{"compound": "trigonal MgHg2SeTe2", "space_group": "#156", "method": "HSEsol", "calculated electronic band gap [eV]": 0.0}